Calculations on HfBe2 in P6/mmm (r2SCAN structure) with PBEsol (remark: the lattice has imaginary phonons at 295 K in one or more functionals) yield an areal ballistic conductance for transport normal to the (0001) plane of 0.939 ×10¹⁵ S/m², an areal ballistic conductance for transport normal to the (10-10) plane of 0.705 ×10¹⁵ S/m², an areal ballistic conductance for transport normal to the (11-20) plane of 0.718 ×10¹⁵ S/m² and an areal ballistic conductance for transport normal to the (10-11) plane of 0.875 ×10¹⁵ S/m².